With rev-vdW-DF2, we obtain for single Mn atom on unsupported 1H-phase TaS2 monolayer with one substitutional O at an upper-face S site (at the transition state for crossing the sheet) a nearest-neighbour Mn–Ta distance of 2.42 Å and a sheet distortion energy (E_dist) of 3.60 eV.